First-principles data

Task: estimate the r2SCAN meta-GGA result for Al₃PtRu₂ (Cmmm).
Answer: density of states within about 0.2 eV of the Fermi level 0.218 states/eV per atom

Task: estimate the HSE06 hybrid DFT result for HfMg₂Zn₃ (P4/mmm).
Answer: density of states within about 0.2 eV of the Fermi level 0.288 states/eV per atom, shear modulus (Hill average) 39.14 GPa, Young's modulus (Hill average) 97.95 GPa, elastic constant C11 98.01 GPa, elastic constant C12 59.59 GPa and elastic constant C13 50.25 GPa

Q: What does LAK give for Cd₅S₂Se₂Te (R3m)?
A: The density of states within about 0.2 eV of the Fermi level is 0.105 states/eV per atom.

Task: estimate the DFT-LDA result for CdO₂Zn (P4/mmm) (+2.4% uniaxial strain along [001]).
Answer: density of states within about 0.2 eV of the Fermi level 0.085 states/eV per atom

Task: estimate the LAK result for Au₆InPd (I4/mmm).
Answer: density of states within about 0.2 eV of the Fermi level 0.282 states/eV per atom

Q: What does optB88-vdW give for MgTi₅ (P-6m2) (at 15 GPa)?
A: The density of states within about 0.2 eV of the Fermi level is 0.967 states/eV per atom.

Task: estimate the r2SCAN meta-GGA result for MgInF6 (Fm-3m).
Answer: density of states within about 0.2 eV of the Fermi level 1.298 states/eV per atom

Q: What does HSE06 hybrid DFT give for Mo₂Pb₃Sb (Fmm2) (on the lattice of Mo2Sn3Sb)?
A: The density of states within about 0.2 eV of the Fermi level is 0.350 states/eV per atom.

Q: What does DFT-LDA give for CuHfZn (P-6m2)?
A: The density of states within about 0.2 eV of the Fermi level is 0.593 states/eV per atom and the mean Fermi velocity is 4.919 10⁵ m/s.

Task: estimate the TM result for Te₄VW (R3m) (on the lattice of WMoTe4).
Answer: density of states within about 0.2 eV of the Fermi level 0.211 states/eV per atom, spin polarisation near the Fermi level -8.75 % and largest spin moment on one atom 0.963 μB

Task: estimate the r2SCAN meta-GGA result for CsRbCd2Bi2 (P4mm).
Answer: density of states within about 0.2 eV of the Fermi level 0.090 states/eV per atom

Task: estimate the rev-vdW-DF2 result for Ba₅In (P4/mmm) (-1.2% biaxial strain in the (100) plane).
Answer: density of states within about 0.2 eV of the Fermi level 1.486 states/eV per atom

Task: estimate the LDA+SOC result for ZrPt2SSe5 (P3m1) (+1.5% uniaxial strain along [0001]).
Answer: density of states within about 0.2 eV of the Fermi level 0.147 states/eV per atom

Task: estimate the DFT (PBEsol) result for Zr2VAl3 (R-3m) (-1.2% uniaxial strain along [0001]).
Answer: density of states within about 0.2 eV of the Fermi level 1.014 states/eV per atom, largest spin moment on one atom 0.000 μB, energy relative to the unstrained cell 1.643 meV/atom, uniaxial stress, positive in tension -2.501 GPa and spin polarisation near the Fermi level -2.60 %

Q: What does HLE17 give for MnCo2Ga3 (P4/mmm) (-1.2% biaxial strain in the (110) plane)?
A: The density of states within about 0.2 eV of the Fermi level is 0.559 states/eV per atom, the spin polarisation near the Fermi level is -8.45 % and the largest spin moment on one atom is 3.483 μB.

Q: What does r2SCAN+D3(BJ) give for KS₇Se (Cm)?
A: The density of states within about 0.2 eV of the Fermi level is 0.303 states/eV per atom.

Task: estimate the DFT (PBEsol) result for CuHf₂Pd (Fm-3m).
Answer: density of states within about 0.2 eV of the Fermi level 0.995 states/eV per atom and mean Fermi velocity 3.831 10⁵ m/s

Task: estimate the HSE06 hybrid DFT result for TiSi2 (P6422).
Answer: density of states within about 0.2 eV of the Fermi level 0.306 states/eV per atom

Task: estimate the HSE06 hybrid DFT result for Z-phase CrNTa (-1.5% biaxial strain in the (001) plane).
Answer: density of states within about 0.2 eV of the Fermi level 0.258 states/eV per atom, energy relative to the unstrained cell 13.89 meV/atom and mean in-plane stress, positive in tension -14.01 GPa

Task: estimate the optB88-vdW result for La₂PdSi₃ (Pmm2) (+2% biaxial strain in the (001) plane).
Answer: density of states within about 0.2 eV of the Fermi level 0.449 states/eV per atom

Task: estimate the rev-vdW-DF2 result for CGaTi₆ (R-3).
Answer: density of states within about 0.2 eV of the Fermi level 1.053 states/eV per atom

Task: estimate the r2SCAN meta-GGA result for CuHf₂NZr (P4/mmm).
Answer: density of states within about 0.2 eV of the Fermi level 0.417 states/eV per atom, Drude plasma energy (mean over directions) 4.131 eV, Drude plasma energy (in the basal plane) 4.042 eV, Drude plasma energy (along c) 4.303 eV, resistivity times mean free path, ρλ (mean over directions) 15.22 10⁻¹⁶ Ω m² and resistivity times mean free path, ρλ (in the basal plane) 15.66 10⁻¹⁶ Ω m²

Q: What does WC give for BCFe₂ (Amm2)?
A: The density of states within about 0.2 eV of the Fermi level is 0.837 states/eV per atom, the mean Fermi velocity is 2.323 10⁵ m/s, the spin polarisation near the Fermi level is -43.48 % and the largest spin moment on one atom is 1.248 μB.

Q: What does DFT (PBEsol) give for RuPt2Zn (P4/mmm)?
A: The density of states within about 0.2 eV of the Fermi level is 0.922 states/eV per atom, the mean Fermi velocity is 3.720 10⁵ m/s, the shear modulus (Hill average) is 85.07 GPa, the Young's modulus (Hill average) is 229.4 GPa, the elastic constant C11 is 312.7 GPa and the elastic constant C12 is 246.4 GPa.